Computed values

HSE run on ordered ScSe0.5S0.5 (R3m, No. 160), neutral Sc-site vacancy (VSc) (site 2 of 2), vs. pure elements, 52 atoms/cell (remark: doubtful: it includes the strain energy of another functional's geometry) finished: defect formation enthalpy ΔHf = 1.85 eV